formula	space group	system	functional	remark	result
YIn$_2$Cu$_3$O$_6$	#12	-	hybrid DFT (HSE06)	-	calculated band gap 2.40 eV
CoNi$_3$Mn$_2$	#10	lattice parameters set to CoNi$_3$Al$_2$ values	DFT (PBEsol)	-	net magnetization 1.74 μ_B/atom
CsKTe	#216	-	DFT (PBEsol)	-	static dielectric constant ε$_0$ 6.6
ZnHg3S4	Amm2	on the lattice of ZnHg3Se4	HISS	-	calculated minimum vertical band gap 1.184 eV
Cu$_5$ZnAl$_2$	#65	lattice parameters set to Ni$_5$ZnAl$_2$ values	DFT-LDA	-	DOS near E$_F$ (about ±0.2 eV) 0.229 states/eV per atom
YSAt	#11	-	hybrid DFT (HSE06)	doubtful	direction-averaged hole mass m$_h$ (harmonic mean) 0.542 m₀
ordered PbS$_{0.2}$Se$_{0.2}$Te$_{0.6}$	#160	-	DFT-LDA	-	shear modulus (VRH average) 31.88 GPa; Hill Young's modulus E$_H$ 79.66 GPa; isotropic Poisson ratio (VRH) 0.250; polycrystalline longitudinal sound velocity 3.325 km s⁻¹; S-wave velocity of the polycrystalline material 1.921 km s⁻¹
AlScY2S6	R3	-	hybrid DFT (HSE06)	-	heat of formation -1.93 eV atom⁻¹